First-principles data

r²SCAN on r²SCAN+rVV10 geometries run on m-HfO2 (001) slab in vacuum (P21/c, 4 cation layers), with 2 H2O taken up on each face per 26 Å² cell (remark: the same calculation in r2SCAN+rVV10 missed its lab check) finished: surface formation energy (mean of both faces, relative to the crystal and free H2O at 0 K) = -0.08 J m⁻², binding energy per adsorbed H2O relative to the pristine film (negative for favorable binding) = -1.501 eV
r²SCAN on r²SCAN+rVV10 geometries run on unsupported (001) nanosheet comprising 12 cationic layers of t-Hf0.5Zr0.5O2 (P42/nmc), indexed on a 3.6 × 3.6 × 5.2 Å cell, Hf and Zr in alternate planes, bare (remark: not checked against measurements) finished: surface formation energy (mean of both faces) = 1.43 J m⁻², E − E(bulk monoclinic P21/c) = 304.2 meV per cation, relative energy of the parent bulk polymorph, referenced to bulk monoclinic P21/c = 113.7 meV per cation, magnitude of the vacuum-level offset between the two faces = 0.00 eV
HSE06 on r²SCAN+rVV10 geometries run on unsupported 2-cation-layer (111) slab cleaved from ferroelectric o-ZrO2 (Pca21), polar axis c, with 4 H2O taken up on each face and 1 × (H⁺ taken off on the positive face and H⁺ added on the negative face) per 46 Å² cell (remark: not checked against measurements) finished: surface formation energy (mean of both faces, relative to the crystal and free H2O at 0 K) = -0.20 J m⁻², E_form from bulk monoclinic P21/c and free molecular H2O at 0 K = -78.1 meV per cation, relative energy of the parent bulk polymorph, referenced to bulk monoclinic P21/c = 62.7 meV per cation, H2O adsorption energy per cell relative to the bare film (negative = favorable) = -7.585 eV